{"formula": "Cu2NF", "sg": "P-4m2", "xc": "DFT-LDA", "electronic density of states near the Fermi level (within about 0.2 eV) [states/eV per atom]": 0.328, "average Fermi velocity [10⁵ m/s]": 3.506}
{"formula": "Y2ScGaN4", "sg": "R3m, no. 160", "xc": "MACE-MPA-0 (machine-learned potential)", "volume per atom [Å³ per atom]": 12.6}
{"formula": "CdBeSeTe", "sg": "P3m1, no. 156", "xc": "GGA-PBE", "electron effective mass m* [mₑ]": 0.12}
{"formula": "Cs2Mn3GeP4", "sg": "C222", "xc": "GGA-PBE", "lattice constant a [Å]": 5.610, "b [Å]": 14.92, "cell parameter along the c axis [Å]": 5.605}
{"formula": "AgSbSe2", "sg": "R-3m, no. 166", "xc": "DFT-LDA", "formation enthalpy [eV per atom]": -0.14, "experimental value": "AgSbSe2 (Fm-3m): formation enthalpy = -91 kJ/mol (298 K, EMF)"}
{"formula": "BN", "sg": "P-6m2, no. 187", "case": "ε_biax = +1% in the (0001) plane", "xc": "rev-vdW-DF2", "frequency of the lowest Γ-point optical mode (negative values denote imaginary frequencies) [cm-1]": 52.40}
{"formula": "Pb2HfTiO6", "sg": "R3m, no. 160", "case": "ε_biax = +1.5% in the (11-20) plane", "xc": "GLLB-SC", "harmonic mean of the directional hole effective masses [mₑ]": 0.743}
{"formula": "W3MoSe6Te2", "sg": "P-6m2, no. 187", "xc": "optB88-vdW", "formation enthalpy [eV per atom]": -0.39}
{"formula": "LaZn", "sg": "Pm-3m, no. 221", "xc": "PBE+rVV10L", "electronic density of states near the Fermi level (within about 0.2 eV) [states/eV per atom]": 1.051, "average Fermi velocity [10⁵ m/s]": 4.025}
{"formula": "Fe2CoPt2Ir3", "sg": "Pmm2, no. 25", "case": "ε_biax = -3% in the (010) plane", "xc": "GGA-PBE", "net magnetization [Bohr magnetons per atom]": 0.97}
{"formula": "Ag2GaAlO4", "sg": "P-6m2, no. 187", "case": "ε_biax = +1.6% in the (10-10) plane", "xc": "GGA-PBE", "computed VBM–CBM gap [eV]": 0.76}
{"formula": "InAl3O6", "sg": "R3, no. 146", "xc": "GW (G₀W₀@PBEsol)", "computed VBM–CBM gap [eV]": 5.55}